{"formula": "monoclinic Zr2TiSe3H3I3", "sg": "Cm", "xc": "MS-B86bl", "remark": "doubtful: it includes the strain energy of another functional's geometry", "ΔH_mix relative to ZrSeHI (R3m) and TiSeHI (R3m) [meV/atom]": 9.628}